When the Ca₆GaAl(100) surface (I4/mmm) (7.9 Å slab) is calculated with PBEsol (remark: doubtful), the mean density of states in a window of roughly ±0.2 eV centred on E_F is 0.975 states/eV per atom.
When the Ti_Ta defect in LaLu₂TaO₇ (Cmcm) (1 of 4 replaced) is calculated with r²SCAN (remark: doubtful: the moment doesn't fit the electron count, so bands are partly filled on this k-mesh), the net spin magnetic moment per cell is 0.697 μB and the largest local spin magnetic moment μ_spin is 0.071 μB.
We ran PBEsol on the Ta_Nb defect in Hf₂Nb₂VC₅ (R3̄m) (1 of 8 replaced) (remark: doubtful: the cell isn't fully relaxed) and found that its substitution energy is -0.2 eV.
We ran rev-vdW-DF2 on the Ta₃W₂Mo(112̄0) surface (P3m1) (9.1 Å slab) (remark: doubtful) and found that its mean density of states in a window of roughly ±0.2 eV centred on E_F is 0.803 states/eV per atom.
When TiAg2Al (P4/mmm) is calculated with PBEsol, the cell volume per atom is 16 Å^3/atom.
When the AuSnSbTe₃(010) surface (P2₁/m) (6.4 Å slab) is calculated with PET-OMat-S (machine-learned potential), the surface formation energy is 0.2 J/m2.
We ran HISS on Y₄ScS₄ (I4/m) and found that its mean density of states in a window of roughly ±0.4 eV centred on E_F is 0.482 states/eV per atom.
We ran AM05 on the ScNiAl₄(110) surface (P2₁/m) (3.8 Å slab) (remark: doubtful: it includes the strain energy of another functional's geometry) and found that its surface formation energy is 1.9 J/m2.
When the (10-10) surface of ScRhAs (P-62m) (22.7 Å film) is calculated with PBEsol, the mean density of states in a window of roughly ±0.2 eV centred on E_F is 0.704 states/eV per atom.
When Ca5Cu2Cd (I4/mcm) is calculated with PBEsol, the mean density of states in a window of roughly ±0.4 eV centred on E_F is 0.703 states/eV per atom.
When TaNb7C4 (Cm) (middle pair) is calculated with PBEsol (remark: doubtful: the cells may differ in a second way, such as a distortion that only some of them made, so their differences needn't come from the stated change), the pair interaction energy (negative = attractive) is -0.070 eV.
We ran vdW-DF-cx on CuAgZnSnS4 (I-4) and found that its compression modulus is 67 GPa.